Computed values

Li<sub>4</sub>TeO<sub>5</sub> in P-1, triclinic was studied in HSE06 hybrid DFT, where its calculated minimum direct band gap equals 5.22 eV, its crystal density equals 4.28 g/cm3 and its decomposition energy (negative if stable) equals -34 meV atom⁻¹.
Within r2SCAN meta-GGA, LiCaLaTeO<sub>6</sub> in Pc, monoclinic is found to have a calculated minimum direct band gap of 4.65 eV.